Computed values

Formula, Symmetry, Case, Theory, Work function [eV]
Nb1 Rh1, No. 10, "(001) facet, 18.0-Å-thick slab", HSE03, 4.40
Ru3PtAl4, R-3m, "(11-20) surface, 8.4 Å film", r2SCAN, 4.76
Ga2 La5, No. 15, "(001) facet, 4.3-Å-thick slab", HSE06, 2.84
Al6 Co5 Ni1, No. 10, "(100) facet, 18.0-Å-thick slab", HSE06, 4.90
Al1 Hf2, No. 140, "(100) facet, 6.8-Å-thick slab", r2SCAN, 3.39
Ir5 Pt1 Sc6, No. 65, "(010) facet, 6.6-Å-thick slab", HSE06, 4.25
Zr2NbAg, P4/mmm, "(110) surface, 7.2 Å film", r2SCAN+D3(BJ), 4.12
Pd2NiSb6, P-31m, "(10-10) surface, 11.4 Å film", HSE06, 4.71